First-principles data

| formula | space group | case | theory | remark | formation energy E_f [eV] |
|---|---|---|---|---|---|
| RuPdZnPb | P4mm | neutral Zn-on-Pb antisite defect (Zn_Pb), 32-site supercell, all Δμ = 0 relative to the elemental phases | r²SCAN | doubtful: it includes the strain energy of another functional's geometry | -1.05 |
| ordered Ge0.75Si0.25O2 | C2 | neutral O-site vacancy (V_O) (site 4 of 4), 24-site supercell, all Δμ = 0 relative to the elemental phases | GGA-PBEsol | doubtful: it includes the strain energy of another functional's geometry | 3.16 |
| MoAl5 | P6322 | neutral interstitial H atom (H_i), Al-rich case, periodic cell with 36 atoms | PW91 | doubtful: it includes the strain energy of another functional's geometry | 0.54 |
| WMo2Si6 | C222 | neutral W vacancy, 36-atom cell, from the pure elements | DFT-LDA | doubtful: it includes the strain energy of another functional's geometry | 2.73 |
| ordered AlAs0.5Sb0.5 | P-4m2 | neutral Sb-on-As antisite defect (Sb_As), 32-site supercell, all Δμ = 0 relative to the elemental phases | PBE+D3(BJ) | doubtful: it includes the strain energy of another functional's geometry | 0.50 |
| AgCd2AlTe4 | Pmm2 | neutral Te-on-Cd antisite defect (Te_Cd), 32-site supercell, all Δμ = 0 relative to the elemental phases | GGA-PBEsol | - | 1.86 |
| NbWAl10 | P312 | neutral Al vacancy (site 3 of 5), 36-atom cell, from the pure elements | MACE-MPA-0 (machine-learned potential) | - | 1.70 |
| ordered Hf0.25Ti0.75O2 | Cmmm | neutral O-site vacancy (V_O) (site 3 of 3), 24-site supercell, all Δμ = 0 relative to the elemental phases | SevenNet-0 (machine-learned potential) | - | 4.23 |
| HfCoSi | Imm2 | neutral Hf-site vacancy (V_Hf), biaxially strained by -0.75% in the (110) plane (ordered-cell indices), supercell of 24 atoms, chemical potentials of the pure elements | GGA-PBEsol | doubtful | 1.65 |
| Al2TaNbN4O2 | P1 | neutral N vacancy (site 4 of 4), 30-atom cell, from the pure elements | r2SCAN+D3(BJ)-ATM | doubtful: it includes the strain energy of another functional's geometry | 4.60 |
| LaGa2 | Cmmm | neutral Ga vacancy, under -2.4% of biaxial strain in the (11-20) plane, 24-atom cell, Ga-rich | MACE-MPA-0 (machine-learned potential) | - | 1.55 |
| AuZn | P63/mmc | neutral Zn vacancy, 32-atom cell, Au-rich | GGA-PBEsol | - | 0.69 |